Q: What does PBEsol+DMFT give for cubic CrMnRuSb (space group F-43m, no. 216)?
A: The maximum dynamically screened moment of a d shell in the paramagnetic state is 3.699 Bohr magnetons and the max. instantaneous d moment is 3.828 Bohr magnetons.

Q: What does PBEsol+DMFT give for Ti6Al2C (space group Fm-3m)?
A: The maximum dynamically screened moment of a d shell in the paramagnetic state is 0.268 Bohr magnetons, the max. instantaneous d moment is 1.634 Bohr magnetons and the quasiparticle mass enhancement is 1.227.

Q: What does PBEsol+DMFT give for a (001)-oriented surface of tetragonal YNi4P2 (space group P4_2/mnm, no. 136) (3.6 Å thin film)?
A: The maximum dynamically screened moment of a d shell in the paramagnetic state is 0.139 Bohr magnetons, the max. instantaneous d moment is 0.996 Bohr magnetons and the quasiparticle mass enhancement is 1.518.

Task: estimate the PBEsol+DMFT result for the (001) surface of Nb2O2F3 (space group C2/c) (8.1 Å film).
Answer: maximum dynamically screened moment of a d shell in the paramagnetic state 0.437 Bohr magnetons, max. instantaneous d moment 1.440 Bohr magnetons and quasiparticle mass enhancement 1.402

Q: What does PBEsol+DMFT give for a (110)-oriented surface of tetragonal Zr2Ni2GeSb (space group I-42d, no. 122) (8.4 Å thin film)?
A: The maximum dynamically screened moment of a d shell in the paramagnetic state is 0.041 Bohr magnetons, the max. instantaneous d moment is 1.022 Bohr magnetons and the quasiparticle mass enhancement is 1.050.

Task: estimate the PBEsol+DMFT result for orthorhombic ScNbBi (space group Fmmm, no. 69).
Answer: maximum dynamically screened moment of a d shell in the paramagnetic state 0.142 Bohr magnetons, max. instantaneous d moment 1.732 Bohr magnetons and quasiparticle mass enhancement 1.065

Q: What does PBEsol+DMFT give for Cr substituting for Al in B2 IrAl (space group Pm-3m) (1 in 16)?
A: The maximum dynamically screened moment of a d shell in the paramagnetic state is 3.718 Bohr magnetons and the max. instantaneous d moment is 3.894 Bohr magnetons.

Q: What does PBEsol+DMFT give for tetragonal TiAu2 (space group I4/mmm, no. 139)?
A: The maximum dynamically screened moment of a d shell in the paramagnetic state is 0.419 Bohr magnetons and the max. instantaneous d moment is 1.688 Bohr magnetons.

Q: What does PBEsol+DMFT give for a silicon-for-germanium substitution in hexagonal CrCoGe (space group P6_3/mmc, no. 194) (sublattice concentration 1/12)?
A: The maximum dynamically screened moment of a d shell in the paramagnetic state is 2.899 Bohr magnetons and the max. instantaneous d moment is 3.286 Bohr magnetons.

Task: estimate the PBEsol+DMFT result for a chlorine-for-carbon substitution in rhombohedral Ti3AlC (space group R-3m, no. 166) (sublattice concentration 1/7).
Answer: maximum dynamically screened moment of a d shell in the paramagnetic state 0.199 Bohr magnetons and max. instantaneous d moment 1.655 Bohr magnetons

Q: What does PBEsol+DMFT give for an yttrium-for-scandium substitution (site 1 of 3) in rhombohedral Sc3MnS6 (space group R3, no. 146) (sublattice concentration 1/9)?
A: The maximum dynamically screened moment of a d shell in the paramagnetic state is 4.244 Bohr magnetons and the max. instantaneous d moment is 4.323 Bohr magnetons.

Q: What does PBEsol+DMFT give for tetragonal Ir3Fe4 (space group I4/mmm, no. 139)?
A: The maximum dynamically screened moment of a d shell in the paramagnetic state is 1.976 Bohr magnetons and the max. instantaneous d moment is 2.434 Bohr magnetons.